Computed values

Crystal; Symmetry; System; Functional; Result
InSb4Te7; P-3m1; +1.6% biaxial strain in the (0001) plane; r2SCAN+D3(BJ); "density of states within about 0.4 eV of the Fermi level 0.249 states/eV per atom; energy relative to the unstrained cell 3.577 meV/atom; mean in-plane stress, positive in tension 1.008 GPa"
Zr10CrW; P-1; -; HSE06; density of states within about 0.4 eV of the Fermi level 0.980 states/eV per atom
Cu2MnZn; #123; -1.5% (001) biaxial strain, out-of-plane dimension fixed; BEEF-vdW; "density of states within about 0.4 eV of the Fermi level 0.621 states/eV per atom; largest spin moment on one atom 3.077 μB"
CuLa4O7; #12; -; WC; density of states within about 0.4 eV of the Fermi level 0.064 states/eV per atom
AgAl4Co2Ir; #12; C2/m atomic arrangement; HSE06; density of states within about 0.4 eV of the Fermi level 0.280 states/eV per atom
FePdZr2; #123; 120° spiral spin structure; WC; density of states within about 0.4 eV of the Fermi level 1.028 states/eV per atom
Hf3N6Ta2W; #156; -; optB88-vdW; density of states within about 0.4 eV of the Fermi level 0.322 states/eV per atom
C2GaMo3; #194; -; PBEsol; density of states within about 0.4 eV of the Fermi level 0.658 states/eV per atom
Ag2BaF8Ir; #10; -; LDA; density of states within about 0.4 eV of the Fermi level 0.591 states/eV per atom
Ag3AlLa2; #69; +4.5% [001]/[010] shear strain; MS-PBEl; density of states within about 0.4 eV of the Fermi level 0.767 states/eV per atom
Ba4ZnAg2Al; Pmm2; Pmm2 order with 50% unlike pairs; optPBE-vdW; density of states within about 0.4 eV of the Fermi level 0.951 states/eV per atom
Ti6Fe5Al; Immm; -; LDA; density of states within about 0.4 eV of the Fermi level 0.902 states/eV per atom
MoSeTe3Zr; #156; +2.25% [11-20]/[0001] shear strain; OFR2; density of states within about 0.4 eV of the Fermi level 0.315 states/eV per atom
Al8Au2PdY4Zn; #8; -; mBEEF; density of states within about 0.4 eV of the Fermi level 0.337 states/eV per atom
AgGeRh2; #225; -; HSE06; density of states within about 0.4 eV of the Fermi level 0.322 states/eV per atom
FePtCu; Imm2; spins parallel; MS-PBEl; "density of states within about 0.4 eV of the Fermi level 0.518 states/eV per atom; spin polarisation near the Fermi level -40.26 %; largest spin moment on one atom 3.110 μB"